DFT results

LaIrPtSi2(100) slab [P4/nmm], 4.2 Å thick film
functional: mBEEF
work function: 4.11 eV

Ag3Sn [P63/mmc], (0001) surface, 9.5 Å film
functional: HSE06 hybrid DFT
remark: doubtful
work function: 4.32 eV

HfTiSi(010) slab [Pnma], 9.1 Å thick film
functional: r2SCAN+SOC
work function: 3.75 eV

RuB(010) slab [Immm], 12.3 Å thick film
functional: vdW-DF3-opt2
work function: 5.71 eV

MgLa2VO6(11-20) slab [R-3], 8.3 Å thick film
functional: DFT (PBEsol)
work function: 3.52 eV

Y4Sc3 [I4/mmm], (101) surface, 3.4 Å film
functional: HSE06 hybrid DFT
work function: 3.03 eV

YRu2Ge2 [I4/mmm], (100) surface, 4.2 Å film
functional: HSE06 hybrid DFT
work function: 4.47 eV

IrB(100) slab [P4/nmm], 17.1 Å thick film
functional: r2SCAN meta-GGA
work function: 5.01 eV

Au3Sn2Sb(100) slab [C2/c], 10.2 Å thick film
functional: HSE06 hybrid DFT
work function: 4.32 eV

Sr2Sb2Te(100) slab [I4/mmm], 6.4 Å thick film
functional: HSE06 hybrid DFT
work function: 3.83 eV

Sc3Rh2, (0001) thin film, thickness ~11 Å, Hf replacing the outermost Sc atoms
functional: HSE06 hybrid DFT
work function: 2.97 eV

LaAuZn2In(100) slab [I-4m2], 4.4 Å thick film
functional: r2SCAN+D4+SOC
work function: 3.95 eV

CoNiSi(001) slab [Pnma], 7.0 Å thick film
functional: r2SCAN meta-GGA
work function: 4.63 eV

Au2SnBi(11-20) slab [P-6m2], 6.7 Å thick film
functional: DFT (PBEsol)
work function: 4.49 eV

Ir4Ni(10-11) slab [R-3m], 7.0 Å thick film
functional: HSE06 hybrid DFT
work function: 5.15 eV

CuAl5, (110) thin film, ~9 Å thick ({111} of the parent cubic lattice), outermost Al replaced by In
functional: HSE06 hybrid DFT
work function: 4.06 eV